First-principles data

Q: What does GGA-PBEsol give for C at the coincidence interface of Ru(0001) with O-terminated α-quartz SiO2(0001) (one solute atom per 0.82 nm², matched at 13:4 surface cells, rotated by 13.9°, SiO2 strained by -0.9% and -0.9%) (remark: not checked against measurements; an idealized interface, with no sites tried inside the SiO2)?
A: The minimum segregation energy over all sites, relative to an interstitial site in bulk Ru (negative if bound) is -1.38 eV.